When hexagonal dysprosium manganite (#185) is calculated with r2SCAN+U, the modulus of rigidity is 77.7 GPa, the Young's modulus E is 202 GPa, the negative ratio of transverse to axial strain is 0.30, the ρ_calc is 7.10 g/cm^3, the hydrostatic bulk modulus is 166 GPa and the universal anisotropy index A^U is 0.39. Experiment gives DyMnO3 (orthorhombic, Pnma) a bulk modulus of 192 GPa (298 K, Birch-Murnaghan fit, K0' free, high-pressure synchrotron XRD).
When Ca3Nb4O12F2 (#166) is calculated with DFT (r2SCAN), the modulus of rigidity is 90.1 GPa, the Young's modulus E is 221 GPa, the negative ratio of transverse to axial strain is 0.23, the ρ_calc is 4.23 g/cm^3, the hydrostatic bulk modulus is 135 GPa and the universal anisotropy index A^U is 0.07.